Computed values

- amorphous SiO2 with 4.1 OH per nm², reaction O-H* + Hf(NEtMe)4 → O-Hf(NEtMe)3* + HNEtMe (Hf(NEtMe)4 = tetrakis(ethylmethylamido)hafnium) at a full inhibitor layer of bis(dimethylamino)dimethylsilane (bound by SiMe2(NMe2)2 + H* → SiC4H12N* + C2H7N; 2.1 per nm²), less one molecule per cell,, 1.45 nm² cell: optB88-vdW//r2SCAN+rVV10 (remark: not checked against measurements; one patch of a glass that a learned potential made; the reference layer relaxed to a lower form; the slab has a lower form) transition-state energy (relative to the separated reactants) -1.03 eV, activation barrier (from the adsorbed state) 0.27 eV, reaction energy (from the separated reactants to the adsorbed products) -2.29 eV, reaction energy (from the separated reactants to the separated products) -1.67 eV
- amorphous Al2O3 with 7.2 OH/nm², reaction O-H* + MoCl5 → O-MoCl4* + HCl at a full inhibitor layer of 1,2,4-triazole (bound by triazole + OH* → C2H2N3* + H2O; 2.7 per nm²), 1.11 nm² surface unit cell: r2SCAN+rVV10 (remark: not checked against measurements; one patch of a glass that a learned potential made; the slab has a lower form) transition-state energy (relative to the separated reactants) -0.42 eV, activation barrier (from the adsorbed state) 1.29 eV, shift of the transition-state energy by the inhibitor (inhibited less uninhibited surface, each at its best site) 0.90 eV, reaction energy (from the separated reactants to the adsorbed products) -1.31 eV, reaction energy (from the separated reactants to the separated products) -0.94 eV
- amorphous Si3N4 surface with 4.3 NH2 nm⁻² and 4.3 NH nm⁻², reaction Mo(CO)6 → MoC6O6(NH2)* (in which the surface's Si-N bond parts, with what it took from the surface in brackets) at a full inhibitor layer of butyltrihydroxysilane (bound by Si(nBu)(OH)3 + NH2* → SiC4H11O3* + NH3; 3.4 per nm²), 1.16 nm² surface unit cell: r2SCAN+rVV10 (remark: not checked against measurements; from a constrained structure, not a true saddle; its edge-sharing tetrahedra may be unusually reactive; one patch of a glass that a learned potential made; the slab has a lower form) transition-state energy (relative to the separated reactants) 3.75 eV, activation barrier (from the adsorbed state) 4.24 eV, shift of the transition-state energy by the inhibitor (inhibited less uninhibited surface, each at its best site) 2.76 eV
- bare W(110), reaction MoCp2H2 → C10H11Mo* + H* (by C-H scission; MoCp2H2 = bis(cyclopentadienyl)dihydridomolybdenum) at a full inhibitor layer of acetic acid (bound by AcOH → C2H3O2* + ½ H2; 7.4 per nm²), less one molecule per cell,, 1.48 nm² cell: rev-vdW-DF2//r2SCAN+rVV10 (remark: not checked against measurements; a higher saddle may lie on the way) transition-state energy (relative to the separated reactants) 3.15 eV, activation barrier (from the adsorbed state) 3.52 eV